Calculations on Pt3MgCa2 (R-3m, rhombohedral) with DFT-r2SCAN yield a magnetic moment of 0.00 μB per atom.

With r2SCAN+rVV10, we obtain for ordered V5Ge1.5Si1.5 (Fmm2, orthorhombic) a magnetic moment of 0.00 μB per atom.

Calculations on RuBe3 (P63/mmc) with DFT-r2SCAN yield a density of 5.75 g/cm³, an energy above competing phases of 71 meV/atom, a cohesive energy of 4.75 eV/atom and a states at Fermi level of 0.27 per eV per atom.

Calculations on AlLa2SiH3 (Pm, monoclinic) with DFT-PBEsol yield a density of 5.17 g/cm³ and a states at Fermi level of 0.12 per eV per atom.

With DFT-r2SCAN, we obtain for CuMnAs2 (P-3m1, trigonal) a spin polarisation of the current, negative for the minority spin of 0.0 %, a lowest plasma frequency of any direction of 4.13 eV, a highest plasma frequency of any direction of 5.10 eV, a resistivity times mean free path of 14.2 10⁻¹⁶ Ω m², a resistivity times mean free path, along the best axis of 12.6 10⁻¹⁶ Ω m² and a resistivity times mean free path, along the worst axis of 19.0 10⁻¹⁶ Ω m².

Calculations on NiTeO4 (Cmmm, orthorhombic) with r2SCAN+rVV10, averaged at 300 K yield a mean hole mass of 3.43 mₑ.

With r2SCAN+rVV10, we obtain for Al2CaAs2 (P6_3/mmc, hexagonal) a calculated least direct gap of 1.67 eV.

With DFT-HSE06, we obtain for MgLi2H4 (Fd-3m, cubic) a volume of 9.4 Å³ per atom.